First-principles data

Formula & Symmetry & Functional & Remark & Top optical phonon [cm⁻¹] \\
\hline
tetragonal ordered Mg₀.₂₅Hg₀.₇₅S & P4̄m2, tetragonal & PET-MAD-S 1.6 (machine-learned potential) & without LO-TO splitting & 346 \\